Simulation summary

With HSE12s, we obtain for the (11-20) surface of NiB4 in R-3m (8.7 Å film) a WF of 5.2 eV.
Calculations on the (0 1 0) face of CrHfSi in #62 (5.1 Å thick) with r²SCAN+rVV10 (remark: doubtful: it includes the strain energy of another functional's geometry) yield an E$_{surf}$ of 2.5 J/m².